First-principles data

We ran PBEsol (partly with r2SCAN force constants) + T-matrix and Boltzmann transport on As on the O site in bromellite (beryllium oxide) (-1 charge state, 1 × 10²⁰ defects per cm³, excluding phonon scattering by free carriers) (remark: the same calculation in r2SCAN missed its lab check on dopants that give free carriers; the change in the bonds probably reaches beyond the atoms calculated) and found that its mean phonon-defect scattering rate from the mass change alone (3 THz) is 3.6 ns⁻¹, its mean phonon-defect scattering rate from the mass change alone (4 THz) is 19 ns⁻¹, its mean phonon-defect scattering rate from the mass change alone (6 THz) is 300 ns⁻¹, its mean phonon-defect scattering rate from the mass change alone (8 THz) is 130 ns⁻¹, its mean phonon-defect scattering rate from the mass change alone (12 THz) is 56 ns⁻¹ and its mean phonon-defect scattering rate from the mass change alone (16 THz) is 77 ns⁻¹.

When C on the O site in β-gallium oxide in No. 12 (O site (CN = 3, incl. 2 Ga_tet), net charge +4, off-site C after relaxation, interstitial-vacancy-pair-like, excl. free-carrier scattering, defect conc. 1E20/cm3) is calculated with PBEsol (partly with r2SCAN force constants) + T-matrix and Boltzmann transport (remark: the same calculation in r2SCAN missed its lab check on dopants that give free carriers; rough, as an atom is too loosely held to be harmonic), the mean phonon-defect scattering rate from the mass change alone (1.5 THz) is 0.0013 ns⁻¹, the mean phonon-defect scattering rate from the mass change alone (2 THz) is 0.0049 ns⁻¹, the mean phonon-defect scattering rate from the mass change alone (3 THz) is 0.029 ns⁻¹, the mean phonon-defect scattering rate from the mass change alone (4 THz) is 0.082 ns⁻¹ and the mean phonon-defect scattering rate from the mass change alone (6 THz) is 4.7 ns⁻¹.

When Mo on the Ga site in zinc blende gallium arsenide (-1 charge state, 1 × 10²⁰ defects per cm³, excluding phonon scattering by free carriers) is calculated with HSE06 (partly with r2SCAN force constants) + T-matrix and Boltzmann transport (remark: the same calculation in r2SCAN missed its lab check on dopants that give free carriers; the change in the bonds probably reaches beyond the atoms calculated; from a small supercell, whose images affect the defect strongly), the mean phonon-defect scattering rate from the mass change alone (0.5 THz) is 0.0015 ns⁻¹, the mean phonon-defect scattering rate from the mass change alone (1 THz) is 0.032 ns⁻¹, the mean phonon-defect scattering rate from the mass change alone (1.5 THz) is 0.28 ns⁻¹, the mean phonon-defect scattering rate from the mass change alone (2 THz) is 2.8 ns⁻¹, the mean phonon-defect scattering rate from the mass change alone (3 THz) is 4.3 ns⁻¹ and the mean phonon-defect scattering rate from the mass change alone (4 THz) is 0.73 ns⁻¹.

When B on the Hf site in monoclinic hafnium oxide (1E20 defects/cm3 of charge -1, B shifted off its lattice site (interstitial-like, adjacent vacancy), phonon scattering by carriers not included) is calculated with PBEsol (partly with r2SCAN force constants) + T-matrix and Boltzmann transport (remark: the same calculation in r2SCAN missed its lab check on dopants that give free carriers; the host's anharmonic force constants fit less well than usual), the mean phonon-defect scattering rate from the mass change alone (1.5 THz) is 0.91 ns⁻¹, the mean phonon-defect scattering rate from the mass change alone (2 THz) is 2.7 ns⁻¹, the mean phonon-defect scattering rate from the mass change alone (3 THz) is 14 ns⁻¹, the mean phonon-defect scattering rate from the mass change alone (4 THz) is 39 ns⁻¹, the mean phonon-defect scattering rate from the mass change alone (6 THz) is 52 ns⁻¹ and the mean phonon-defect scattering rate from the mass change alone (8 THz) is 16 ns⁻¹.